Within LDA, cubic Cd₃ZnS₄ [P4̄3m] (fixed Cd₃ZnSe₄ cell) is found to have a bulk modulus of 37 GPa.